Simulation summary

| Crystal | Space group | Theory | Incompressibility [GPa] |
|---|---|---|---|
| Al1 Mg3 Rh4 | I4$_{1}$/amd, tetragonal | r²SCAN | 147 |
| B2 Mo1 S4 | P$\bar{3}$m1, trigonal | r²SCAN+rVV10 | 57 |
| W2Tc5Ge2 | Cmcm | r²SCAN | 285 |
| Cu1 Os8 Re5 | P$\bar{6}$m2, hexagonal | r²SCAN | 378 |
| Be1 O3 Zn2 | Cmc2$_{1}$, orthorhombic | r²SCAN | 172 |
| Br5 Ga3 O1 | P$\bar{1}$, triclinic | r²SCAN+rVV10 | 12 |
| (ClF2)(PF6) | P-1 | r²SCAN+rVV10 | 18 |
| Sn2TeI2 | R-3m | r²SCAN+rVV10 | 22 |